DFT results

Ru(0001)-(2×2) with 0.25 ML of O in hcp sites, surface Ru atom (bonded to 9 Ru, and to C of the adsorbate; 1.1 Å below the adsorbate-free surface's top heavy atom) beside reacted CF2 (split into CF (on Ru) and F (on Ru)), coverage 0.99 per nm² | r2SCAN ΔSCF on r2SCAN+rVV10 geometries (remark: its lab check passed, but had no case like this; other products may be lower) | BE(Ru 3d5/2) relative to the Fermi edge with single-line experimental calibration: 279.62 eV | ΔE$_{B}$(Ru 3d5/2) relative to the substrate line: -0.38 eV | initial-state Ru 3d5/2 chemical shift referenced to the substrate signal: -0.33 eV | final-state contribution to the Ru 3d5/2 core-level shift relative to the substrate peak: -0.05 eV